Compound & Symmetry & System & Functional & Remark & Substitution energy [eV] \\
\hline
MgSc4Se8Y & R3m & sulfur-on-selenium substitution (next to 1 Mg and 3 Sc), substitution level 1/16 & DFT-LDA & doubtful: it includes the strain energy of another functional's geometry & -0.57 \\
AlFe6Si & P4/mmm & gallium-on-silicon substitution, substitution level 1/4 & r2SCAN meta-GGA & - & 0.30 \\
Sr2Au3Zn4Al & C222 & Hg substituting for Au (5-fold site), 1 in 9 & optB88-vdW & doubtful: it includes the strain energy of another functional's geometry & 0.87 \\
wurtzite-stannite copper zinc silicon sulfide & - & oxygen-on-sulfur substitution (site 2 of 3), substitution level 1/16 & r²SCAN+D4 & - & -1.43 \\